* InGaS₂ in #11: PET-OMAD-S (machine-learned potential) GH 10.61 GPa, Hill Young's modulus EH 25.72 GPa, Poisson's ratio from the Hill-averaged bulk and shear moduli 0.212, longitudinal sound velocity vl (polycrystalline) 2.741 km/s, polycrystalline shear wave velocity 1.657 km/s, θD^el 182.4 K